Simulation summary

| Compound | Symmetry | System | Theory | Remark | Result |
|---|---|---|---|---|---|
| α-quartz SiO2(10-10) with 7.6 vicinal silanols per nm² | - | etch step (*O)SiF3 + H2O(g) → *OH + SiF3(OH)(g) (H2O breaking the last Si-O back bond; once the site has reacted with 2 HF), 1.31 nm² cell | HSE06-D3(BJ)//r²SCAN+rVV10 | not checked against measurements | adsorption energy before reaction (negative if bound) -0.67 eV; reaction energy (from the separated reactants to the separated products) 0.15 eV; reaction energy (from the separated reactants to the separated products, at the best site found) 0.07 eV; reaction energy (from the separated reactants to the adsorbed products, before desorption) -0.62 eV; desorption energy of the gaseous product 0.77 eV |
| single Zr atom adsorbed on a suspended 2H-MoSe2 monolayer | - | - | HSE | the same atoms are lower as another defect; such values missed their lab check | transition level above valence band (+1/0) 1.18 eV; transition level below conduction band (+1/0) 0.79 eV; transition level relative to the vacuum level (+1/0) -4.54 eV; transition level above valence band (0/-1) 2.02 eV; transition level below conduction band (0/-1) -0.04 eV; transition level relative to the vacuum level (0/-1) -3.70 eV |
| a-InGaO (In:Ga = 1:2) | - | Ga atom (bonded to 4 O; 2.83 Å from the defect) at interstitial H (charge +1; as a hydroxyl; nearest metals Ga at 2.5 Å, In at 2.6 Å, Ga at 2.7 Å, Ga at 2.8 Å and In at 3.2 Å) | r²SCAN | such values missed their lab check; a learned potential made the glass | quadrupole coupling C_Q of ⁷¹Ga -17.8 MHz; field-gradient asymmetry η 0.36 |
| fluorinated monoclinic ZrO2(-111), with 18.0 F per nm² | - | reaction Zr(CH3)3* + F* + CH4(g) → Zr(CH3)4* + HF(g) at a top Zr atom (originally bonded to 6 F; already out on the surface, 6.4 Å from its lattice site), in a rebuilt form of the surface, 1.33 nm² cell | HSE06-D3(BJ)//r²SCAN+rVV10 | not checked against measurements; the surface has many rebuilt forms, and lower ones may exist; the surface is metastable, as it has a lower form | reaction energy of the ligand's uptake 2.79 eV |
| m-HfO2 | - | complex formed by H in an interstitial position and substitutional La on the Hf site, charge 0, C1 symmetry, local vibrational mode: the 2nd highest of 2, a bend or wag of H across its bond to O | PBEsol at r²SCAN's lattice | - | harmonic wavenumber 921 cm-1 |
| CH3OH* → CH3O* + H* on Ru(0001) already carrying 2.0 × 10¹⁴ CH2CHCHCH2/cm² | - | 1.02 nm² cell | r²SCAN+rVV10//rev-vdW-DF2 | the same calculation in rev-vdW-DF2 missed its lab check on clean surfaces' barriers; it binds differently on the clean surface | energy of the transition state less that on the clean surface, both relative to the gas -0.04 eV |
| monoclinic ZrO2 | P21/c | Sn on Zr's site, net spin 1 μB at charge -1 and 0 μB at charge -2 | HISS | one charge is never the lowest (negative U); from an extrapolated curve; such barriers missed their lab check, and real ones can be far lower | classical capture barrier from the configuration-coordinate curves (electron capture at charge -1) 0.01 eV |
| diamond cubic Si | - | complex formed by O in an interstitial position and In at a substitutional site, net spin 1 μB at charge 0 and 0 μB at charge -1 | HSE | the pair isn't bound at some charges | transition level above valence band (0/-1) 0.35 eV; transition level below conduction band (0/-1) 0.79 eV |